Simulation summary

formula, space group, system, method, remark, ²⁷Al Fermi contact coupling A_iso [MHz], ²⁷Al dipolar hyperfine coupling b (A_∥ = a_iso + 2b) [MHz]
wurtzite AlN, P63mc, "Ca on Al's site, charge +1, spin 1, about Cs symmetry, nucleus: Al with 4 N at 1.86 to 1.91 Å, 1.91 Å from the atom with the most spin, mean of 2 alike", DD-PBE0 on HSE06 geometries, the isotropic part lacks core polarization, -12.5, 0.48
alpha-Al2O3, -, "molybdenum substitutional on aluminum (MoAl), charge 0, spin 3/2, about C3 symmetry, nucleus: Al with 6 O at 1.85 to 2.00 Å, 3.53 Å from the atom with the most spin, mean of 3 alike", PBEsol on HSE06 geometries, the isotropic part lacks core polarization, 7.07, 0.76